First-principles data

At the DFT (PBEsol) level, a substitutional hydrogen impurity at the nitrogen site (site 1 of 5) in Hf2N5TiV2 [R3m] (1 in 20) (remark: doubtful: the cells may be in different spin or electronic states, so their differences needn't come from the stated change) shows a net spin magnetization integrated over the cell of 0.558 Bohr magnetons.